Calculated properties

In2Al2N3P (space group Pm) was studied in r2SCAN, where its lattice parameter a equals 5.810 Å, its lattice parameter b equals 3.444 Å and its unit-cell parameter c equals 6.009 Å.

Zn₄CdS₅(010) (space group Imm2) (9.6 Å thick film) was studied in PBEsol, where its ionization potential (IP) equals 5.9 eV.

K₅CsH₄F₂ (space group C2/m) was studied in r²SCAN+D3(BJ)-ATM+SOC, where its formation enthalpy equals -1.2 eV per atom.

Sn2GeCl8 (space group P21/c) was studied in r²SCAN+rVV10, where its atomic volume equals 26 Å^3/atom.

Within r2SCAN, a substitutional Sr impurity at the K site (site 3 of 3) in Sn₂Zn₂NaK₃ (space group Pm) (sublattice concentration 1/12) is found to have a calculated widest band gap in the vicinity of the Fermi level of 0.275 eV and a calculated occupied-unoccupied gap of 0.000 eV.

Within PBEsol, a substitutional As impurity at the S site in Mg₄SSe₃ (space group Pmn2₁) (sublattice concentration 1/8) is found to have a calculated widest band gap in the vicinity of the Fermi level of 1.808 eV and a calculated occupied-unoccupied gap of 0.396 eV.

TaHfSi(001) (space group I4/mmm) (14.5 Å thick film) was studied in HSEsol (remark: doubtful: it includes the strain energy of another functional's geometry), where its surface energy σ equals 2.2 J/m2.

Within r²SCAN+SOC, GaRh₂YSi(100) (space group P4/nmm) (4.1 Å thick film) is found to have a DOS near E_F (about ±0.2 eV) of 0.410 states/eV per atom.

ZnRuZr₂(110) (space group P4/mmm) (11.5 Å thick film) was studied in HSE06 (remark: doubtful: it includes the strain energy of another functional's geometry), where its surface energy σ equals 1.8 J/m2.

Within optB88-vdW, HfCoSi (space group Pnma) is found to have a DOS near E_F (about ±0.4 eV) of 0.684 states/eV per atom.

In₂Zr₉Mg (space group P4/mmm) was studied in SOGGA11, where its DOS near E_F (about ±0.4 eV) equals 0.984 states/eV per atom.

Within HSE06@PBE, a nanosheet of Bi₂Sb₂STe₅ is found to have an ionization potential (IP) of 5.3 eV.

Ca₄K₂RbCsSb₄ (space group I4mm) was studied in PBEsol, where its formation enthalpy equals -0.8 eV per atom.

A substitutional Ga impurity at the Zn site (site 1 of 2) in Zn₂Sr₂As₃ (space group C2/m) (sublattice concentration 1/12) was studied in r²SCAN+D3(BJ), where its substitution energy E_sub equals 0.6 eV.

Zn₂Cu₂MgSr (space group P3̄m1) was studied in PBEsol (remark: without LO-TO splitting), where its highest phonon wavenumber at q = 0 (without LO–TO splitting) equals 256 cm-1.

Ir₂O₂F₃ (space group C2/c) was studied in SevenNet-0 (machine-learned potential), where its atomic volume equals 12 Å^3/atom.

AlGaNSb(010) (space group Cc) (7.5 Å thick film) was studied in HSE06, where its electron affinity χ equals 3.6 eV.

A neutral N vacancy (2-fold site) in In4Al2N3P3 (space group Cm) (36-atom cell) was studied in r2SCAN, where its mean outward displacement of first-shell atoms from the defect site equals 0.266 Å and its max. displacement of host atoms equals 0.645 Å.

Zn₄CdMgTe₆ (space group Pmm2) was studied in PBEsol, where its calculated widest band gap in the vicinity of the Fermi level equals 1.158 eV and its calculated occupied-unoccupied gap equals 1.158 eV.

Within PBEsol, Ti2V3C4 (space group C2/m) is found to have an atomic volume of 10 Å^3/atom.

Within LDA, TlHgInBr6 (space group P312) is found to have an average electron effective mass of 0.47 mₑ.

Within SOGGA, SnSiGe₂(101̄0) (space group P3̄m1) (10.7 Å thick hydrogen-passivated film) is found to have an ionization potential (IP) of 4.2 eV.

A neutral H monovacancy (site 1 of 2) in β-rubidium silanide (30-atom supercell, elemental reference states) was studied in LDA (remark: doubtful: it includes the strain energy of another functional's geometry), where its energy of formation equals 1.5 eV.

InMgPd₈Pt₂Ge₂ (space group I4/mmm) was studied in SCAN (remark: doubtful: it includes the strain energy of another functional's geometry), where its formation enthalpy equals -0.5 eV per atom.